DFT results

According to HSE, CsCl-type potassium chloride has a calculated band gap of 6.4 eV. When KCl (phase not stated) is measured, the band gap is 8.7 eV (crystal band edge). At the DD-r²SCANH with spin-orbit coupling level, tetragonal RaHfN2 in P4/nmm, tetragonal shows a calculated band gap of 2.3 eV. At the r²SCAN level, monoclinic EuBe3Al2O7 in Cm, monoclinic shows a calculated band gap of 1.9 eV. According to GGA-PBE, HfZrSiO6 in C2/c has a calculated band gap of 4.3 eV. According to r²SCAN, rhombohedral CsRh3PbSe2 in R-3m, rhombohedral has a calculated band gap of 0.0 eV. At the r²SCAN level, hexagonal Zr5Ti4Be12Te3 in P-62m, hexagonal shows a calculated band gap of 0.0 eV. At the r²SCAN level, tetragonal BeHfF6 in I-4, tetragonal shows a calculated band gap of 6.2 eV. At the r²SCAN+rVV10 level, cubic copper(I) iodide in Pa-3, cubic shows a calculated band gap of 1.2 eV. As measured, CuI (F-43m) has a band gap of 3.0 eV. At the r²SCAN+rVV10 level, monoclinic Ca4PbO5 in C2/m, monoclinic shows a calculated band gap of 2.9 eV. At the HSEsol level, cubic CsTlCa2Br6 in Fm-3m, cubic shows a calculated band gap of 4.5 eV. At the HSE level, Ce2Lu2O7 in P-4m2 shows a calculated band gap of 3.5 eV. According to DD-r²SCANH with spin-orbit coupling, monoclinic lanthanum sulfide bromide in P21/c, monoclinic has a calculated band gap of 4.3 eV. At the r²SCAN level, tetragonal Ti2FeRh5B2 in P4/mbm, tetragonal shows a calculated band gap of 0.0 eV. At the PBE0 level, paralstonite barium calcium carbonate shows a calculated band gap of 6.9 eV. According to r²SCANh, La3AcN2Te3 in Cm has a calculated band gap of 1.7 eV. According to HSE, rhombohedral Mn3O(CN2)2 in R-3m, rhombohedral has a calculated band gap of 3.3 eV. According to r²SCAN, monoclinic GdBiNb2O8 in C2, monoclinic has a calculated band gap of 3.2 eV. At the r²SCANh level, monoclinic lithium indium molybdate in C2/c, monoclinic shows a calculated band gap of 4.2 eV. According to HSE, Cs2NiPt2Se4 in Fmmm has a calculated band gap of 1.8 eV. At the r²SCAN0 level, Cs3Li2F5 in Amm2 shows a calculated band gap of 8.3 eV. According to an optimally tuned hybrid with spin-orbit coupling, SrCa(CO3)2 in R-3 has a calculated band gap of 9.4 eV. At the GGA-PBE level, rhombohedral BaSrTe2 in R-3m, rhombohedral shows a calculated band gap of 1.7 eV. At the HSE level, triclinic SbI3Br2Cl6 in P-1, triclinic shows a calculated band gap of 1.8 eV. At the HSE level, monoclinic Nb2SeI6 in Cc, monoclinic shows a calculated band gap of 1.1 eV. At the r²SCAN level, tetragonal Tl2CdSiTe4 in I-42m, tetragonal shows a calculated band gap of 1.1 eV. At the GGA-PBE level, orthorhombic Mo2FeB in Cmcm, orthorhombic shows a calculated band gap of 0.0 eV. According to HSE, rhombohedral SrHgHf2O6 in R32, rhombohedral has a calculated band gap of 3.2 eV. According to r²SCAN, orthorhombic LuScB8 in Cmmm, orthorhombic has a calculated band gap of 0.0 eV. According to HSE, monoclinic ThTl2PbPo4 in P2/m, monoclinic has a calculated band gap of 1.1 eV. At the r²SCANh level, Fe2OCl4 in P-1 shows a calculated band gap of 3.0 eV. According to r²SCAN, monoclinic CsKFe2S4 in C2, monoclinic has a calculated band gap of 1.1 eV. According to r²SCAN+U, monoclinic MnTiCl4 in C2/c, monoclinic has a calculated band gap of 2.1 eV.